Calculated properties

According to GGA-PBE, CrMoC (P3m1) has an average DOS within approximately ±0.2 eV of the Fermi level of 0.674 states/eV per atom, a mean magnitude of the group velocity on the Fermi surface of 4.155 10⁵ m/s, a directionally averaged bare plasma frequency of 5.376 eV, a ħω_p,ab of 5.004 eV, an intraband plasma frequency ω_p (E ∥ c) of 6.053 eV and a direction-averaged ρλ of 7.650 10⁻¹⁶ Ω m².
At the PET-OMat-S (machine-learned potential) level, VMnAg5 (Cm) (remark: not the ground state) shows a shear modulus (VRH average) of 32.50 GPa and a VRH-averaged elastic modulus E of 86.53 GPa.
At the MACE-MPA-0 (machine-learned potential) level, LuSc₆AlN₈ (Pmm2) shows a lowest Γ-point phonon frequency excluding acoustic modes (imaginary reported as negative) of -166.6 cm-1.
According to EAM (force field), Fe₅Ni₃Pt₂ (R3̄m) (remark: without LO-TO splitting) has a maximum zone-center phonon frequency (no LO-TO splitting) of 285 cm-1.